First-principles data

PBEsol run on ordered W0.5Mo0.5S0.25Te1.75 (P3m1, No. 156), W-site Nb (Nb(W)) (next to 6 Te), 1 in every 6 substituted (remark: doubtful: it includes the strain energy of another functional's geometry) finished: energy of substitution = -1.18 eV
LDA run on ordered Sn0.2Si0.8 (C2/c, No. 15), Si-site P (P(Si)) (site 2 of 4), 1 in every 24 substituted finished: calculated gap between the highest occupied and lowest unoccupied levels = 0.000 eV
LDA run on ordered CdS0.2Se0.4Te0.4 (Cm, No. 8), Se-site P (P(Se)) (site 1 of 2), 1 in every 6 substituted finished: calculated largest energy gap near the Fermi level = 0.373 eV, calculated gap between the highest occupied and lowest unoccupied levels = 0.000 eV
HSEsol run on ordered W0.5Mo0.5Se0.5Te1.5 (Pmn21, No. 31), two-dimensional crystal, 2 ML finished: calculated minimum direct band gap = 1.250 eV
PBEsol run on LaRu2Si2N (I4/mmm, No. 139), (100) surface, 8.1 Å thin film finished: E_surf = 2.08 J m⁻²
PBEsol run on L12 titanium trialuminide, Ti-site Pb (Pb(Ti)), 6.25% Pb doping finished: DOS within ~0.4 eV of EF = 0.556 states/eV per atom
r2SCAN run on palmierite-type Ba3Nb2O8, Ba-site Cs (Cs(Ba)) (4-fold site), 1 in every 6 substituted finished: a-axis length = 6.104 Å, c = 21.76 Å, average of the 4 shortest interatomic distances from the doping site = 2.895 Å, ΔV/V (per-atom volumes) = 3.323 %
r²SCAN+D4 run on Sb2SeTe2 (P-1, No. 2), Se-site Br (Br(Se)) (6-fold site), 1 in every 6 substituted (remark: doubtful: it includes the strain energy of another functional's geometry) finished: energy of substitution = 0.03 eV
LDA run on ordered Hf0.5Ti0.5N (I41/amd, No. 141), (001) surface, 8.7 Å thin film finished: E_surf = 1.93 J m⁻²
optB88-vdW run on FeNiGe (P63/mmc, No. 194), (10-10) surface, 10.4 Å thin film (remark: not the ground state) finished: DOS within ~0.2 eV of EF = 0.870 states/eV per atom, spin polarization near the Fermi level = -46.96 %, highest spin magnetic moment among all atomic sites = 2.504 μ_B
r2SCAN run on Ga2BP3 (P3m1), neutral Ga vacancy (site 4 of 4), 48-atom cell, from the pure elements (remark: doubtful) finished: E_form = 3.62 eV
r²SCAN+SOC run on scandium monotelluride (ScTe) (P4/nmm, No. 129), (110) surface, 11.3 Å thin film finished: DOS within ~0.2 eV of EF = 0.689 states/eV per atom
WC run on TiMoC (R3m, No. 160), C-site S (S(C)) (site 2 of 2), 1 in every 8 substituted finished: DOS within ~0.4 eV of EF = 0.740 states/eV per atom
r2SCAN run on ScNb2B6 (P6/mmm, No. 191), (10-10) surface, 4.6 Å thin film finished: WF = 4.74 eV
optB86b-vdW run on Cu9Al4 (P-43m), neutral Al vacancy (11-fold site), 52-atom cell finished: DOS within ~0.4 eV of EF = 0.239 states/eV per atom
HSE06 run on CsHg (P-1), Au substituting for Hg (7-fold site), 1 in 16 finished: energy of substitution = -0.01 eV